{"formula": "LaAu2Sn2", "sg": "P21/m", "xc": "r2SCAN", "shortest Au–Sn distance [Å]": 2.66, "shortest La–Au distance [Å]": 3.27}
{"formula": "Mg2AuZn", "sg": "P21/m", "xc": "r2SCAN", "D(EF) with spin-orbit interaction [per eV per atom]": 0.30}
{"formula": "NaDySiO4", "sg": "Pnma", "xc": "r2SCAN", "atomic volume [Å³/atom]": 13}
{"formula": "B1 YSb", "xc": "r²SCAN+rVV10", "ħω_p (intraband, unscreened) [eV]": 2.23, "lowest plasmon energy [eV]": 15.01, "opaque-surface solar absorptance α_sol [%]": 60, "visible transmittance T_vis at a film thickness of 10 nm [%]": 35, "average interband ε₂ between 800 and 2500 nm": 8.2}
{"formula": "NiZr2Te4", "sg": "Cm", "xc": "r²SCAN+rVV10", "Drude plasma frequency [eV]": 1.25, "r.m.s. Fermi speed [×10⁵ m/s]": 3.38, "bulk resistivity × electron mean free path [×10⁻¹⁶ Ω m²]": 114, "lowest plasma frequency ωp [eV]": 1.01, "largest principal value of ωp [eV]": 1.43, "ρλ product along the best axis [×10⁻¹⁶ Ω m²]": 90.7}
{"formula": "Mg8Au2In3", "sg": "Cmmm", "xc": "r2SCAN", "hyperbolic spectral bandwidth Δ(ħω) [eV]": 0.00, "average interband ε₂ between 800 and 2500 nm": 48}
{"formula": "MgMn2O4", "sg": "P21", "xc": "r²SCAN+U", "electron DOS mass mde [mₑ]": 2.5, "effective DOS Nc (T = 300 K) [per cm³]": 1e+20, "energy distance to the next-lowest conduction band with the same spin orientation [eV]": 0.34, "effective mass of holes [mₑ]": 4.8, "hole density-of-states effective mass [mₑ]": 8.7, "effective density of states in the valence band at room temperature [per cm³]": 6.4e+20}
{"formula": "Sr3Pd7B2", "sg": "R-3m", "xc": "r2SCAN", "optical absorption per unit volume of a small spherical particle in water between 400 and 700 nm [μm²/μm³]": 21, "optical absorption per unit volume of a small spherical particle in water between 700 and 1350 nm [μm²/μm³]": 6.3}